Computed values

When the Co-Pt-Ni compound CoPt₄Ni₃ (P4mm, no. 99) is calculated with PET-OMat-S (machine-learned potential), the lowest zone-centre optic mode frequency (negative when imaginary) is 83.94 1/cm. We ran PBEsol on ordered Si₁.₅Ge₀.₅C (Pmm2, no. 25) (-0.8% (010) biaxial strain) (remark: doubtful: the k-mesh, or the interpolation on it, may be too coarse) and found that its longest Ge–X distance (X = first-shell neighbor) is 2.393 Å and its strain perpendicular to the (010) plane is 0.506 %. When MgCd2ZnS4 (Pm) (+1.2% biaxial strain in the (001) plane) is calculated with PET-OMat-S (machine-learned potential), the average volume per atom is 24.2 Å3/atom. We ran PBE+U on copper nickel fluoride (CuNiF₃) (R3̄c, no. 167) and found that its average volume per atom is 11.7 Å3/atom. When ordered Ge₀.₇₅Si₀.₂₅O₂ (P2/m, no. 10) is calculated with PET-OMAD-S (machine-learned potential), the average volume per atom is 9.0 Å3/atom. We ran PBEsol on nickel cadmium zinc oxide (NiCdZnO₃) (Imm2, no. 44) and found that its theoretical VBM–CBM gap is 0.00 eV. When ordered KCl₀.₅Br₀.₅ (C2/m, no. 12) (shear strain of +6.75% between the [100] and [010] directions) is calculated with PBEsol, the theoretical VBM–CBM gap is 4.50 eV. When AgCu2Sn (F-43m) is calculated with PBEsol, the lowest zone-centre optic mode frequency (negative when imaginary) is 102.5 1/cm.